Relaxed structures from a DFT study of interstitial O near the interface of SiO2 on the polar faces of Al0.25Ga0.75N

They can include metastable forms and reference structures, such as a clean host or a free molecule. Learned potentials proposed many of the starting structures, and made any amorphous part.

A periodic cell (Al20Ga59H6N75O74Si33, charge +1, net moment 1 μB), relaxed in HSE06:
267
Lattice="11.4786 0 0 -0.4415 11.4701 0 0.8757 -0.6175 24.9292" pbc="T T T"
N 2.33 8.857 0.443
N 8.509 7.19 0.489
N 3.351 5.812 0.596
N 9.433 4.171 0.66
N 6.276 4.903 0.691
N 0.192 6.459 0.679
N 7.247 1.913 0.823
N 1.077 3.433 0.823
N 5.483 8.085 0.813
N 10.768 9.582 0.844
N 7.806 10.393 0.801
N 1.93 0.45 0.861
N 10.43 1.164 0.906
N 4.146 2.73 0.888
N 4.59 11.103 1.034
Ga 8.057 5.415 1.242
Ga 1.946 7.051 1.24
Ga 10.328 7.722 1.228
Ga 11.181 4.718 1.325
Al 5.066 6.216 1.27
Ga 7.304 8.572 1.348
Ga 4.041 9.294 1.333
Al 1.067 10.095 1.275
Ga 6.851 0.124 1.386
Ga 3.7 0.956 1.426
Al 0.638 1.695 1.449
Ga 9.045 2.41 1.375
Ga 2.834 4.056 1.351
Al 9.523 10.897 1.424
Ga 5.926 3.193 1.47
N 8.062 5.477 3.223
N 5.043 6.275 3.2
N 1.995 7.049 3.227
N 10.3 7.745 3.201
N 1.121 10.019 3.195
N 6.804 0.124 3.324
N 0.653 1.681 3.309
N 8.993 2.431 3.319
N 2.842 4.056 3.299
N 11.192 4.718 3.266
N 7.205 8.529 3.28
N 4.106 9.26 3.306
N 9.463 10.83 3.293
N 3.728 0.92 3.355
N 5.928 3.241 3.379
Ga 1.95 0.359 3.905
Ga 10.347 1.16 3.92
Ga 1.066 3.479 3.924
Ga 9.415 4.234 3.912
Al 6.34 5.017 3.889
Al 3.297 5.8 3.875
Ga 0.189 6.506 3.866
Ga 8.545 7.244 3.899
Al 5.455 8.024 3.874
Al 2.381 8.786 3.911
Ga 10.797 9.529 3.856
Ga 7.693 10.313 3.946
Ga 4.591 11.067 3.948
Ga 7.232 1.919 3.97
Ga 4.141 2.727 3.959
N 1.946 0.365 5.836
N 6.339 5.003 5.789
N 3.255 5.789 5.783
N 0.203 6.475 5.837
N 8.543 7.268 5.846
N 5.437 8.05 5.779
N 2.406 8.763 5.824
N 10.785 9.537 5.803
N 10.334 1.14 5.853
N 7.204 1.872 5.898
N 4.129 2.691 5.887
N 1.017 3.474 5.855
N 9.457 4.237 5.856
N 7.64 10.339 5.888
N 4.613 11.041 5.899
Al 11.199 4.719 6.443
Al 1.942 7.001 6.42
Al 4.157 9.278 6.449
Al 6.78 0.118 6.494
Ga 3.709 0.875 6.482
Ga 0.629 1.656 6.471
Ga 8.997 2.423 6.455
Ga 5.913 3.223 6.489
Ga 2.794 3.997 6.453
Ga 8.093 5.485 6.509
Ga 5.029 6.272 6.497
Ga 10.321 7.765 6.46
Ga 7.194 8.529 6.503
Ga 1.061 10.057 6.465
Ga 9.45 10.809 6.455
N 11.191 4.682 8.327
N 1.938 6.973 8.321
N 6.769 0.127 8.386
N 3.679 0.905 8.433
N 0.657 1.598 8.411
N 8.985 2.401 8.371
N 5.876 3.248 8.44
N 2.817 3.941 8.384
N 10.288 7.784 8.405
N 4.19 9.248 8.361
N 1.072 10.112 8.422
N 9.449 10.784 8.388
N 8.043 5.459 8.461
N 5.071 6.263 8.487
N 7.146 8.497 8.465
Al 4.123 2.697 8.935
Ga 0.126 6.473 8.939
Ga 2.391 8.777 8.904
Al 1.962 0.388 9.047
Ga 10.318 1.12 8.972
Ga 7.216 1.927 9.026
Ga 1.04 3.408 9.036
Ga 9.424 4.181 9.014
Ga 3.289 5.701 9.03
Ga 7.666 10.299 9.005
Ga 4.567 11.058 9.026
Al 6.328 4.97 9.138
Ga 8.523 7.252 9.108
Ga 10.786 9.55 9.078
Al 5.431 8.022 9.15
N 4.087 2.74 10.769
N 2.362 8.7 10.833
N 10.3 1.125 10.873
N 9.435 4.112 10.923
N 0.16 6.49 10.868
N 7.693 10.299 10.924
N 1.994 0.395 11.001
N 7.253 1.922 10.976
N 0.994 3.314 10.98
N 3.208 5.735 11.01
N 4.528 11.028 11.017
N 6.312 4.943 11.103
N 8.537 7.246 11.051
N 5.344 8.081 11.146
N 10.828 9.582 11.076
Al 1.881 6.966 11.159
Ga 6.791 0.118 11.526
Ga 3.804 1.013 11.495
Ga 11.198 4.675 11.523
Ga 9.435 10.837 11.528
Al 0.547 1.542 11.558
Al 9.023 2.377 11.551
Ga 5.817 3.09 11.567
Ga 2.749 3.904 11.644
Al 3.94 9.334 11.649
Ga 1.177 10.052 11.565
Ga 8.162 5.408 11.667
Ga 10.335 7.742 11.741
Ga 7.218 8.547 11.687
Ga 4.967 6.222 11.816
O 5.041 1.976 13.018
O 2.646 9.662 13.114
O 11.697 0.925 13.165
O 9.312 2.126 13.242
H 2.805 3.809 13.169
O 6.919 -0.067 13.299
O 11.352 5.096 13.274
H 10.541 7.838 13.263
O 8.666 5.201 13.388
O 7.498 8.917 13.461
O 4.926 6.042 13.65
O 9.057 11.03 13.743
Si 10.283 1.061 13.945
Si 7.472 10.407 14.047
Si 10.052 5.181 14.201
Si 5.155 2.238 14.63
O 3.22 7.646 14.736
Si 2.97 9.226 14.693
O 6.338 3.363 14.797
O 4.37 9.988 14.876
Si 4.107 6.309 15.01
O 3.681 2.665 15.138
O 10.047 6.495 15.188
O 10.136 3.963 15.264
O 2.979 5.17 15.304
O 5.554 0.976 15.539
O 10.614 1.414 15.485
O 6.875 10.461 15.574
O 1.126 3.194 15.748
O 1.86 9.544 15.836
Si 5.313 10.882 15.826
Si 2.666 3.686 15.865
O 7.721 5.489 15.926
Si 11.04 2.896 16.035
Si 7.086 3.981 16.1
Si 8.904 6.572 16.305
O 5.025 6.494 16.382
O 8.57 8.168 16.545
O 10.88 9.523 16.648
O 8.094 2.902 16.77
O 5.908 4.176 17.195
Si 0.94 9.347 17.165
Si 9.437 9.279 17.34
O 4.735 10.56 17.302
O 2.982 3.678 17.433
O 10.578 2.94 17.605
Si 5.562 5.67 17.706
O 8.62 10.659 17.652
O 9.432 6.092 17.762
O 1.109 7.917 17.954
Si 9.028 2.863 18.101
O 1.298 10.533 18.235
O 6.895 6.182 18.538
Si 3.101 4.514 18.787
O 4.372 5.524 18.782
Si 4.79 11.001 18.85
Si 8.373 -0.057 18.904
O 8.818 1.474 18.924
Si 8.408 5.68 18.946
O 9.798 8.82 18.858
O 6.811 -0.214 19.049
O 1.803 5.471 18.955
O 4.43 0.906 19.122
O 8.556 4.065 19.092
Si 1.394 6.996 19.284
Si 1.533 -0.434 19.77
O 4.277 9.748 19.761
O 3.295 3.358 19.893
O 2.048 1.065 20.059
O 2.632 7.677 20.075
O 10.985 10.888 20.133
Si 3.519 1.785 20.16
Si 9.86 9.743 20.177
O 8.916 6.39 20.305
O 11.578 6.852 20.268
O 8.4 10.559 20.313
Si 3.158 9.056 20.716
O 1.895 10.068 20.784
Si 10.191 7.044 21.056
O 10.002 8.648 21.318
O 6.026 -0.134 21.611
O 4.275 1.759 21.587
Ga 6.883 10.155 21.82
O 6.47 8.387 21.86
O 3.637 8.772 22.258
Si 5.373 1.012 22.518
O 10.15 6.428 22.578
Si 6.243 7.354 23.049
O 5.411 4.154 23.191
O 4.806 6.609 23.172
O 1.609 7.317 23.235
O 6.493 1.868 23.315
O 8.823 4.056 23.347
O 11.538 4.273 23.272
O 2.827 4.758 23.257
O 7.462 6.264 23.268
O 7.743 10.699 23.305
O 10.305 1.907 23.362
O 1.71 0.894 23.493
O 4.367 0.281 23.648
O 8.813 8.319 23.57
Si 2.705 8.414 23.566
O 10.363 10.395 23.611
Ga 7.064 3.66 23.676
Si 4.295 5.138 23.704
Ga 1.252 5.569 23.655
Si 8.994 6.733 23.677
O 1.944 9.849 23.741
Si 10.265 3.455 23.773
Ga 11.421 0.608 23.864
Si 2.841 -0.093 24.027
Si 8.907 9.85 23.976
O 6.253 8.218 24.473
H 8.046 1.263 24.731
H 1.962 2.78 24.729
H 5.131 2.082 24.804
H 11.601 9.062 24.754

A periodic cell (Al20Ga59H6N75O74Si33), relaxed in HSE06:
267
Lattice="11.4786 0 0 -0.4415 11.4701 0 0.8757 -0.6175 24.9292" pbc="T T T"
N 2.317 8.806 0.478
N 4.643 11.036 0.615
N 9.393 4.143 0.728
N 5.453 7.887 0.686
N 6.274 4.866 0.782
N 3.315 5.69 0.777
N 0.181 6.423 0.797
N 1.903 0.387 0.9
N 7.238 1.874 0.9
N 1.037 3.369 0.896
N 10.786 9.525 0.919
N 7.796 10.286 0.858
N 10.385 1.094 0.973
N 4.144 2.667 0.984
N 8.578 7.144 0.958
Ga 4.114 9.265 1.23
Ga 3.765 0.819 1.346
Ga 1.947 7.002 1.319
Al 1.083 10.04 1.32
Ga 6.813 0.055 1.377
Ga 9.031 2.365 1.432
Ga 11.153 4.673 1.393
Ga 8.033 5.325 1.43
Al 5.047 6.14 1.409
Ga 7.218 8.502 1.354
Al 0.607 1.623 1.491
Ga 5.919 3.141 1.532
Ga 2.796 3.944 1.466
Ga 10.394 7.703 1.456
Al 9.503 10.815 1.469
N 4.133 9.197 3.24
N 1.13 9.962 3.241
N 6.799 0.061 3.327
N 3.75 0.828 3.316
N 11.184 4.666 3.34
N 5.034 6.192 3.313
N 2 6.989 3.306
N 7.178 8.46 3.307
N 9.464 10.761 3.346
N 0.646 1.616 3.354
N 8.994 2.378 3.382
N 5.926 3.179 3.445
N 2.826 3.972 3.398
N 8.049 5.398 3.379
N 10.332 7.706 3.385
Ga 1.975 0.306 3.907
Al 3.287 5.725 3.942
Al 5.445 7.963 3.904
Al 2.411 8.737 3.917
Ga 10.819 9.501 3.94
Ga 4.598 10.992 3.94
Ga 10.341 1.094 3.954
Ga 7.23 1.847 3.995
Ga 4.14 2.628 3.975
Ga 1.048 3.408 3.979
Ga 9.42 4.167 3.997
Al 6.325 4.942 3.987
Ga 0.209 6.443 3.958
Ga 8.534 7.198 3.962
Ga 7.681 10.248 3.955
N 1.959 0.322 5.85
N 3.253 5.737 5.843
N 5.433 8.006 5.813
N 2.426 8.723 5.844
N 10.338 1.091 5.891
N 7.209 1.818 5.93
N 4.132 2.628 5.912
N 1.014 3.42 5.908
N 9.464 4.188 5.933
N 6.333 4.95 5.871
N 0.213 6.425 5.917
N 8.539 7.229 5.906
N 10.8 9.507 5.875
N 7.644 10.291 5.909
N 4.619 10.988 5.906
Al 6.784 0.068 6.509
Ga 3.718 0.821 6.5
Ga 0.635 1.6 6.497
Ga 8.999 2.369 6.489
Ga 5.912 3.161 6.518
Ga 2.799 3.939 6.477
Al 11.208 4.671 6.497
Ga 5.025 6.231 6.536
Al 1.954 6.965 6.457
Ga 10.325 7.728 6.495
Ga 7.191 8.491 6.533
Al 4.163 9.237 6.478
Ga 1.084 10.02 6.494
Ga 9.449 10.768 6.488
Ga 8.095 5.443 6.552
N 6.778 0.093 8.403
N 0.665 1.56 8.439
N 8.993 2.363 8.403
N 2.825 3.905 8.408
N 11.204 4.649 8.373
N 1.951 6.95 8.354
N 10.296 7.76 8.44
N 4.197 9.22 8.389
N 9.454 10.755 8.42
N 3.688 0.871 8.45
N 5.882 3.21 8.467
N 8.05 5.43 8.501
N 5.075 6.235 8.523
N 7.151 8.47 8.493
N 1.09 10.083 8.454
Ga 2.402 8.748 8.939
Ga 10.328 1.088 9.001
Ga 7.223 1.894 9.043
Al 4.13 2.661 8.952
Ga 9.432 4.146 9.029
Ga 3.291 5.668 9.047
Ga 0.138 6.45 8.956
Ga 7.674 10.27 9.027
Ga 4.577 11.033 9.04
Al 1.975 0.36 9.075
Ga 1.052 3.371 9.056
Ga 8.532 7.228 9.128
Ga 10.799 9.527 9.1
Al 6.332 4.938 9.152
Al 5.44 7.997 9.172
N 4.093 2.719 10.782
N 10.312 1.109 10.903
N 9.446 4.091 10.932
N 0.171 6.478 10.876
N 2.376 8.676 10.872
N 7.71 10.283 10.944
N 2.006 0.388 11.021
N 7.264 1.907 10.992
N 1.003 3.295 10.997
N 3.211 5.711 11.02
N 4.548 11.02 11.018
N 6.317 4.923 11.111
N 8.55 7.235 11.07
N 10.848 9.578 11.094
Al 1.889 6.943 11.188
N 5.359 8.073 11.158
Ga 6.806 0.103 11.531
Ga 3.818 0.996 11.531
Ga 11.209 4.66 11.516
Al 0.56 1.531 11.583
Al 9.032 2.364 11.567
Ga 5.823 3.07 11.572
Al 3.961 9.337 11.645
Ga 1.199 10.05 11.589
Ga 9.449 10.823 11.555
Ga 2.759 3.882 11.653
Ga 8.167 5.392 11.651
Ga 10.356 7.734 11.746
Ga 7.233 8.534 11.706
Ga 4.971 6.21 11.796
O 5.022 1.932 13.013
O 2.679 9.811 13.079
O 11.713 0.949 13.202
H 2.812 3.782 13.175
O 6.942 -0.066 13.301
O 9.314 2.133 13.257
O 11.383 5.127 13.252
H 10.588 7.861 13.257
O 8.683 5.172 13.36
O 7.528 8.919 13.475
O 4.903 6.058 13.621
O 9.08 11.041 13.759
Si 10.292 1.083 13.97
Si 7.496 10.414 14.054
Si 10.072 5.227 14.161
O 3.126 7.7 14.542
Si 5.157 2.251 14.616
Si 2.982 9.3 14.634
O 6.338 3.394 14.689
Si 4.016 6.383 14.919
O 4.418 9.968 14.877
O 3.693 2.718 15.118
O 10.033 6.594 15.065
O 10.162 4.043 15.244
O 2.917 5.225 15.235
O 5.547 0.991 15.533
O 10.595 1.475 15.506
O 6.897 10.486 15.57
O 1.123 3.215 15.721
O 7.644 5.684 15.745
Si 2.653 3.736 15.817
O 1.895 9.655 15.767
Si 5.339 10.895 15.831
Si 7.048 4.157 15.946
Si 11.031 2.965 16.031
Si 8.874 6.723 16.158
O 4.891 6.679 16.285
O 8.643 8.325 16.464
O 10.933 9.701 16.564
O 8.072 3.144 16.675
O 5.816 4.351 16.984
Si 0.976 9.446 17.096
Si 9.487 9.46 17.275
O 4.809 10.559 17.313
O 2.973 3.752 17.379
O 10.541 3.081 17.583
Si 5.478 5.824 17.556
O 9.378 6.143 17.576
O 8.636 10.817 17.557
O 1.138 7.957 17.76
Si 8.968 3.049 18.029
O 1.411 10.552 18.218
O 6.819 6.351 18.321
Si 3.109 4.6 18.723
O 4.346 5.645 18.681
O 8.705 1.662 18.789
Si 8.313 5.848 18.756
O 9.921 9.024 18.777
Si 8.436 0.085 18.874
O 1.802 5.539 18.898
Si 4.898 10.991 18.869
O 8.479 4.252 19.024
O 6.885 -0.165 19.095
O 4.519 0.906 19.099
Si 1.378 7.084 19.128
Si 1.69 -0.35 19.743
O 3.405 3.445 19.804
O 4.401 9.729 19.773
O 2.562 7.811 19.946
O 2.143 1.183 19.953
O 8.75 6.761 19.99
O 11.491 6.964 19.994
Si 3.618 1.865 20.067
Si 9.956 9.954 20.119
O 11.63 -0.495 20.163
O 8.665 10.892 20.191
Si 10.101 7.238 20.734
Si 3.224 9.082 20.691
O 2.101 10.24 20.793
O 10.024 8.789 21.22
O 4.37 1.884 21.493
O 5.786 -0.282 22.113
O 9.949 6.39 22.106
O 3.592 8.596 22.203
Si 5.243 1.136 22.605
O 6.114 8.621 23.195
O 8.747 3.986 23.307
O 5.344 4.162 23.308
O 11.451 4.287 23.299
O 7.343 6.239 23.263
Si 8.911 6.706 23.268
O 1.538 7.289 23.303
O 6.432 1.9 23.398
O 2.734 4.688 23.439
O 1.556 0.837 23.549
O 10.237 1.898 23.461
O 4.656 6.587 23.58
Si 2.706 8.339 23.563
O 8.744 8.269 23.567
Ga 6.038 10.365 23.55
O 7.792 10.851 23.575
O 4.126 0.647 23.746
Ga 7.021 3.664 23.747
O 2.052 9.835 23.704
O 10.363 10.296 23.671
Si 10.188 3.46 23.823
Ga 1.157 5.559 23.763
Si 6.137 7.207 23.84
Ga 11.292 0.55 23.922
Si 4.195 5.052 23.909
Si 8.887 9.799 24.017
Si 2.735 -0.084 24.071
O 9.817 6.194 24.534
H 8.082 1.234 24.806
H 1.938 2.742 24.802
H 11.599 8.927 24.826
H 5.108 2.084 24.9

A periodic cell (Al20Ga59H6N75O74Si33, charge -1, net moment 1 μB), relaxed in HSE06:
267
Lattice="11.4786 0 0 -0.4415 11.4701 0 0.8757 -0.6175 24.9292" pbc="T T T"
N 2.32 8.787 0.478
N 4.66 11.02 0.604
N 9.413 4.089 0.718
N 6.295 4.875 0.748
N 5.464 7.887 0.686
N 3.329 5.681 0.776
N 0.177 6.406 0.788
N 1.919 0.37 0.907
N 7.248 1.87 0.894
N 1.054 3.352 0.899
N 10.805 9.525 0.938
N 7.795 10.306 0.886
N 10.401 1.069 0.996
N 4.169 2.663 0.983
Ga 4.119 9.248 1.221
Ga 3.784 0.814 1.333
Ga 8.096 5.425 1.268
Ga 1.944 6.98 1.312
Al 1.092 10.026 1.334
Ga 6.82 0.064 1.381
Ga 9.043 2.351 1.433
Ga 11.15 4.653 1.383
Al 5.071 6.138 1.402
N 8.543 7.289 1.429
Ga 10.381 7.696 1.438
Ga 7.182 8.553 1.431
Al 0.618 1.609 1.495
Ga 5.952 3.163 1.521
Ga 2.812 3.933 1.459
Al 9.509 10.799 1.494
N 4.124 9.197 3.242
N 6.796 0.075 3.336
N 3.759 0.826 3.312
N 11.194 4.656 3.339
N 5.042 6.193 3.313
N 2.013 6.98 3.305
N 1.141 9.963 3.254
N 0.657 1.609 3.361
N 9.003 2.363 3.389
N 5.929 3.18 3.439
N 2.835 3.966 3.396
N 8.054 5.365 3.36
N 10.385 7.71 3.413
N 7.127 8.516 3.401
N 9.467 10.755 3.372
Ga 1.986 0.303 3.904
Al 3.299 5.719 3.933
Ga 8.534 7.19 3.863
Al 5.427 7.965 3.927
Al 2.41 8.729 3.916
Ga 10.828 9.493 3.948
Ga 4.602 10.988 3.936
Ga 10.349 1.089 3.955
Ga 7.234 1.856 3.991
Ga 4.152 2.626 3.964
Ga 1.054 3.404 3.972
Ga 9.412 4.17 3.975
Al 6.35 4.944 3.968
Ga 0.22 6.433 3.957
Ga 7.676 10.268 3.985
N 3.255 5.731 5.843
N 5.418 8 5.836
N 1.965 0.32 5.854
N 10.343 1.091 5.899
N 7.21 1.82 5.934
N 4.137 2.625 5.91
N 1.019 3.416 5.908
N 9.47 4.183 5.929
N 6.332 4.949 5.867
N 0.222 6.415 5.926
N 8.54 7.228 5.872
N 2.426 8.718 5.85
N 10.804 9.51 5.89
N 7.646 10.303 5.939
N 4.62 10.985 5.912
Al 6.782 0.072 6.513
Ga 3.722 0.82 6.495
Ga 0.639 1.598 6.491
Ga 9.002 2.372 6.479
Ga 5.916 3.165 6.51
Ga 2.802 3.934 6.467
Al 11.209 4.664 6.488
Ga 8.101 5.45 6.52
Ga 5.027 6.223 6.532
Al 1.956 6.959 6.455
Ga 10.318 7.72 6.466
Ga 7.197 8.483 6.506
Al 4.16 9.237 6.482
Ga 1.087 10.017 6.491
Ga 9.453 10.769 6.491
N 6.773 0.096 8.41
N 0.666 1.559 8.44
N 8.991 2.361 8.402
N 2.826 3.902 8.405
N 11.205 4.643 8.371
N 1.954 6.948 8.36
N 10.293 7.756 8.427
N 4.196 9.222 8.396
N 9.455 10.756 8.429
N 3.688 0.871 8.453
N 5.881 3.21 8.467
N 8.05 5.43 8.489
N 5.075 6.232 8.526
N 7.15 8.467 8.485
N 1.092 10.083 8.457
Al 4.13 2.661 8.947
Ga 0.133 6.447 8.939
Ga 2.402 8.748 8.934
Ga 10.328 1.09 8.993
Ga 7.222 1.895 9.037
Ga 1.052 3.369 9.049
Ga 9.428 4.148 9.016
Ga 3.294 5.663 9.04
Ga 7.67 10.265 9.014
Ga 4.575 11.033 9.039
Al 1.974 0.359 9.07
Al 6.334 4.938 9.141
Ga 8.53 7.226 9.111
Ga 10.798 9.52 9.084
Al 5.442 7.995 9.161
N 4.09 2.717 10.78
N 10.31 1.111 10.899
N 9.443 4.091 10.926
N 0.167 6.476 10.865
N 2.374 8.675 10.87
N 7.704 10.281 10.938
N 2.002 0.387 11.021
N 7.26 1.907 10.991
N 1.001 3.295 10.996
N 3.209 5.708 11.019
N 4.544 11.019 11.023
N 6.314 4.922 11.108
N 8.548 7.234 11.062
N 10.846 9.573 11.086
Al 1.887 6.941 11.163
N 5.357 8.071 11.157
Ga 6.803 0.102 11.526
Ga 3.813 0.994 11.525
Ga 11.206 4.661 11.506
Ga 9.448 10.82 11.525
Al 0.557 1.53 11.58
Al 9.028 2.365 11.56
Ga 5.82 3.07 11.565
Ga 2.756 3.881 11.649
Ga 8.165 5.392 11.64
Al 3.959 9.334 11.64
Ga 1.194 10.046 11.579
Ga 10.354 7.73 11.733
Ga 7.232 8.532 11.698
Ga 4.969 6.21 11.79
O 5.013 1.934 13.016
O 2.668 9.805 13.082
O 11.707 0.954 13.202
H 2.81 3.778 13.173
O 11.37 5.13 13.245
H 10.582 7.856 13.247
O 6.939 -0.064 13.299
O 9.307 2.133 13.253
O 8.671 5.174 13.355
O 7.522 8.92 13.471
O 4.895 6.064 13.621
O 9.074 11.042 13.772
Si 10.284 1.082 13.966
Si 7.493 10.415 14.052
Si 10.061 5.23 14.154
Si 5.148 2.25 14.617
O 3.116 7.699 14.555
Si 2.971 9.299 14.635
O 6.325 3.397 14.691
Si 4.009 6.382 14.92
O 4.408 9.97 14.874
O 3.687 2.715 15.133
O 10.019 6.596 15.063
O 10.156 4.048 15.239
O 2.912 5.221 15.234
O 5.542 0.99 15.534
O 10.586 1.479 15.502
O 6.887 10.481 15.567
O 1.114 3.215 15.716
O 7.628 5.69 15.742
Si 2.644 3.736 15.822
O 1.89 9.654 15.776
Si 5.331 10.892 15.83
Si 7.035 4.163 15.944
Si 11.021 2.968 16.026
Si 8.862 6.725 16.158
O 4.881 6.674 16.291
O 8.635 8.326 16.469
O 10.93 9.689 16.573
O 8.067 3.154 16.666
O 5.806 4.349 16.987
Si 0.973 9.435 17.107
Si 9.48 9.46 17.282
O 4.798 10.549 17.31
O 2.945 3.762 17.387
O 8.632 10.822 17.547
O 10.532 3.086 17.578
Si 5.465 5.819 17.564
O 9.364 6.14 17.574
O 1.141 7.944 17.763
Si 8.958 3.057 18.023
O 1.402 10.537 18.233
O 6.807 6.348 18.323
Si 3.093 4.594 18.741
O 4.332 5.638 18.687
O 8.687 1.667 18.771
Si 8.304 5.851 18.762
O 9.904 9.034 18.787
Si 8.429 0.089 18.864
O 1.787 5.535 18.933
Si 4.891 10.979 18.868
O 8.467 4.253 19.02
O 6.879 -0.173 19.08
O 4.508 0.892 19.092
Si 1.366 7.086 19.148
Si 1.687 -0.366 19.761
O 3.404 3.427 19.806
O 4.402 9.715 19.773
O 2.136 1.17 19.955
O 8.741 6.764 19.99
O 11.472 7.006 19.998
O 2.56 7.809 19.951
Si 3.615 1.846 20.076
Si 9.935 9.955 20.136
O 8.662 10.917 20.184
O 11.189 10.95 20.189
Si 3.232 9.07 20.708
Si 10.079 7.242 20.762
O 2.113 10.235 20.804
O 9.963 8.794 21.239
O 4.373 1.844 21.492
O 5.792 -0.318 22.118
O 9.971 6.377 22.104
O 3.601 8.575 22.213
Si 5.246 1.098 22.616
O 8.732 3.8 23.179
O 11.502 4.188 23.249
O 7.367 6.192 23.24
O 6.188 8.581 23.162
O 5.333 4.125 23.294
O 1.543 7.258 23.299
O 6.424 1.865 23.405
O 2.745 4.695 23.437
Si 8.979 6.549 23.357
O 10.261 1.847 23.475
Ga 6.083 10.322 23.537
O 7.851 10.732 23.515
O 1.559 0.803 23.556
O 4.696 6.569 23.581
Si 2.703 8.312 23.573
O 4.128 0.618 23.749
Ga 7.025 3.649 23.723
O 8.886 8.121 23.743
O 2.055 9.811 23.703
O 10.4 10.233 23.707
Si 10.191 3.43 23.799
Ga 1.135 5.518 23.753
Si 6.19 7.175 23.83
Ga 11.296 0.502 23.946
Si 4.209 5.042 23.906
Si 8.93 9.7 24.047
Si 2.738 -0.112 24.08
O 9.727 5.731 24.49
H 8.104 1.245 24.799
H 1.945 2.722 24.805
H 11.603 8.95 24.847
H 5.138 2.083 24.898
